{"formula": "PbZn3Se3Te", "sg": "R3m", "xc": "PET-OMAD-S (machine-learned potential)", "enthalpy of formation [eV per atom]": -0.47}
{"formula": "V4FeW3", "sg": "Im-3m", "xc": "DFT-HSE06", "frequency of the lowest Γ-point optical mode (negative values denote imaginary frequencies) [cm⁻¹]": 122.3}
{"formula": "ordered Na0.5Cs0.5BaCl3", "sg": "R3", "xc": "DD-RSH-CAM", "calculated minimum vertical band gap [eV]": 8.737}
{"formula": "Ca2CuAuO4", "sg": "P4/mmm", "xc": "mBEEF", "DOS within ~0.2 eV of EF [states/eV per atom]": 0.640}